compound	space group	case	functional	remark	calculated band gap [eV]
Ni3Ge	-	(100)-oriented film, ca. 9 Å thick, outermost nickel exchanged for ruthenium	HSE06	-	0.0
HfZr2Co3	P-3m1	(10-10) surface, 11.5 Å film	PBEsol	-	0.0
Y6Ga2Al	P-62m, No. 189	-	HSE12s	-	0.0
gadolinium diboride	-	(11-20)-oriented film, ca. 8 Å thick, outermost gadolinium exchanged for scandium	HISS	-	0.0
BaMg3(1 1 0) slab	Fm-3m, No. 225	5.5-Å-thick slab	HSE06	-	0.0
Co2NiCu3	P3m1	(11-20) surface, 4.9 Å film	r2SCAN	-	0.0
Ba3Lu2O6(1 0 1) slab	I4/mmm, No. 139	8.4-Å-thick slab	HSE06	-	3.8
silver tantalate(1 0 1) slab	P4/mbm, No. 127	4.8-Å-thick slab	HSE06	doubtful: the cells may differ in a second way, such as a distortion that only some of them made, so their differences needn't come from the stated change	3.7
Ta2Al	-	(101)-oriented film, around 10 Å in thickness	HSE06	-	0.0
Cu3AgP4Se4	Pm, No. 6	-	HSE06	-	0.0
BaIrNiSi2	I-4m2	-	HSE06	-	0.0
NbRu2Fe(1 1 0) slab	P4/mmm, No. 123	8.8-Å-thick slab	LDA (VWN)	-	0.0
RuB	I41md	(110) surface, 6.0 Å film	HSE06	-	0.0
Co8In(0 0 1) slab	I4/mmm, No. 139	3.6-Å-thick slab	HSE06	-	0.0
Ti4Al3	-	(0001) film, about 11 Å thick, with Ga for the outermost Al	PBEsol	-	0.0
Ta4TiPt3	Cmmm	-	vdW-DF3-opt2	-	0.0